Within r2SCAN, a Zn atom (bonded to 4 O; 3.07 Å from the defect) at an O vacancy (charge 0; the missing O was bonded to 2 Ga and 1 Zn; nearest metals Ga at 1.5 Å, Ga at 1.6 Å, Zn at 1.9 Å, Zn at 3.1 Å and Ga at 3.7 Å) in a-InGaZnO₄ (low density, 5.24 g/cc) (remark: not checked against measurements; a learned potential made the glass; with the core hole its sign may differ) is found to have an initial-state Zn 1s core-level binding energy shift relative to the Zn average in the defect-free film of 0.17 eV and an initial-state ΔBE(Zn 1s) vs. the same atom without the defect of 0.38 eV. Within r2SCAN, a Zn atom (bonded to 4 O; 2.74 Å from the defect) at interstitial H (charge -1; as H on metal; nearest metals Zn at 1.7 Å, Zn at 1.9 Å, In at 2.2 Å, Zn at 2.7 Å and Ga at 3.5 Å) in amorphous In-Ga-Zn oxide (In:Ga:Zn = 1:1:2) (remark: not checked against measurements; a learned potential made the glass; usually not the lowest form at this charge; without the cell's charged background, about 0.2 eV higher per unit of positive charge; with the core hole its sign may differ) is found to have an initial-state Zn 1s core-level binding energy shift relative to the Zn average in the defect-free film of 0.29 eV and an initial-state ΔBE(Zn 1s) vs. the same atom without the defect of -0.06 eV. A Zn atom (bonded to 4 O; 3.62 Å from the defect) at interstitial H (charge -1; as H on metal; nearest metals In at 1.8 Å, In at 2.0 Å, In at 2.9 Å, In at 2.9 Å and In at 3.0 Å) in amorphous In-Zn oxide (In:Zn = 1:1) was studied in r2SCAN (remark: not checked against measurements; a learned potential made the glass; usually not the lowest form at this charge; without the cell's charged background, about 0.2 eV higher per unit of positive charge; with the core hole its sign may differ), where its initial-state Zn 1s core-level binding energy shift relative to the Zn average in the defect-free film equals -0.02 eV and its initial-state ΔBE(Zn 1s) vs. the same atom without the defect equals 0.00 eV. A Zn atom (bonded to 4 O; 2.34 Å from the defect) at an O vacancy holding one H (charge +1; as H on metal; the missing O was bonded to 1 In and 3 Zn; nearest metals In at 1.9 Å, Zn at 2.0 Å, Zn at 2.0 Å, Zn at 2.3 Å and Zn at 3.4 Å) in amorphous In-Zn mixed oxide with a molar In-to-Zn ratio of 1:3 was studied in r2SCAN (remark: not checked against measurements; a learned potential made the glass; includes a lasting rearrangement of the glass; without the cell's charged background, about 0.2 eV higher per unit of positive charge; with the core hole its sign may differ), where its initial-state Zn 1s core-level binding energy shift relative to the Zn average in the defect-free film equals 0.26 eV and its initial-state ΔBE(Zn 1s) vs. the same atom without the defect equals 0.01 eV. Within r2SCAN, a Zn atom (bonded to 4 O; 3.71 Å from the defect) at an O vacancy holding one H (charge +1; as H on metal; the missing O was bonded to 4 Zn; nearest metals Zn at 2.1 Å, Zn at 2.3 Å, Zn at 2.4 Å, Zn at 2.6 Å and Zn at 3.3 Å) in amorphous multicomponent oxide with In, Ga and Zn cations in a mole ratio of 1:1:4 (remark: not checked against measurements; a learned potential made the glass; includes a lasting rearrangement of the glass; without the cell's charged background, about 0.2 eV higher per unit of positive charge; with the core hole its sign may differ) is found to have an initial-state Zn 1s core-level binding energy shift relative to the Zn average in the defect-free film of 0.40 eV and an initial-state ΔBE(Zn 1s) vs. the same atom without the defect of -0.13 eV. Within r2SCAN, a Zn atom (bonded to 5 O; 3.50 Å from the defect) at interstitial H (charge +1; as a hydroxyl; nearest metals Ga at 2.4 Å, Zn at 2.4 Å, Ga at 2.6 Å, In at 2.9 Å and Ga at 3.1 Å) in amorphous multicomponent oxide with In, Ga and Zn cations in a mole ratio of 1:3:6 (remark: not checked against measurements; a learned potential made the glass; without the cell's charged background, about 0.2 eV higher per unit of positive charge; with the core hole its sign may differ) is found to have an initial-state Zn 1s core-level binding energy shift relative to the Zn average in the defect-free film of 0.56 eV and an initial-state ΔBE(Zn 1s) vs. the same atom without the defect of 0.04 eV.